{"compound": "bare Ru(0001) surface relative to amorphous SiO2 with 4.1 OH nm⁻²", "system": "initial uptake of Si(NCO)4 with no inhibitor, p_precursor = 10 Pa", "method": "transition-state theory on optB88-vdW//r2SCAN+rVV10 (no better than guessing on published processes)", "remark": "r2SCAN+rVV10 missed its lab check on sticking probabilities; first steps on ideal surfaces, not a film's selectivity; one patch of a glass that a learned potential made; the limits are for a further step that takes 1 s or no time; the reference surface relaxed to a lower form; the slab has a lower form; this approach missed its lab check on selectivity; uptake on Ru(0001) may be too high", "lower bound on log10(r_uptake on Ru(0001) / r_uptake on SiO2) at 250 °C": 6.6, "lower bound on log10(r_uptake on Ru(0001) / r_uptake on SiO2) at 350 °C": 3.4, "maximum log10 ratio of uptake rates, Ru(0001) over SiO2, at 250 °C (upper bound)": 9.1, "maximum log10 ratio of uptake rates, Ru(0001) over SiO2, at 350 °C (upper bound)": 8.8}